Within DFT-PBEsol, the trigonal Li3PrSb2 (10-10) surface (space group P-3m1) (7.9 Å thick layer) is found to have a magnetic moment of 0.34 μB per atom.

tetragonal La2Fe2O3S2 (space group I4/mmm) was studied in DFT-PBEsol, where its magnetic moment equals 0.74 μB per atom.

The (010) surface of FeIr5 (space group Cm) (5.4 Å film) was studied in hybrid DFT (HSE06), where its magnetic moment equals 1.08 μB per atom.

the monoclinic CoCrP2 (001) surface (space group P21/m) (5.8 Å thick layer) was studied in N12, where its magnetic moment equals 0.31 μB per atom.

Within DFT-PBEsol, the (11-20) surface of KUF6 (space group R-3) (7.7 Å film) is found to have a magnetic moment of 0.12 μB per atom.

Within DFT-PBEsol, tetragonal ErCo2Si2 (space group I4/mmm) is found to have a magnetic moment of 0.51 μB per atom.

the orthorhombic FePd3Cu (100) surface (space group Cmcm) (7.8 Å thick layer) was studied in r²SCAN+rVV10, where its magnetic moment equals 0.87 μB per atom.

the orthorhombic NaNiO2 (100) surface (space group Pmmn) (7.0 Å thick layer) was studied in DFT (r2SCAN), where its magnetic moment equals 0.44 μB per atom.

A thin film exposing the (111) face of EuPd3 (roughly 7 Å in thickness, outermost Eu sites occupied by Y) was studied in DFT-PBEsol, where its magnetic moment equals 0.54 μB per atom.

Within r²SCAN+rVV10, the tetragonal CrMnAl2 (110) surface (space group P4mm) (4.1 Å thick layer) is found to have a magnetic moment of 1.91 μB per atom.

the monoclinic IrRh2Co4 (100) surface (space group C2/m) (4.2 Å thick layer) was studied in hybrid DFT (HSE06), where its magnetic moment equals 1.61 μB per atom.

the tetragonal Fe5AlSi4 (101) surface (space group P4/mmm) (5.4 Å thick layer) was studied in DFT-PBEsol, where its magnetic moment equals 0.49 μB per atom.